Formula  Method  Remark  Formation energy [eV/atom]
Y2C electride  HSE  doubtful: it includes the strain energy of another functional's geometry  -0.43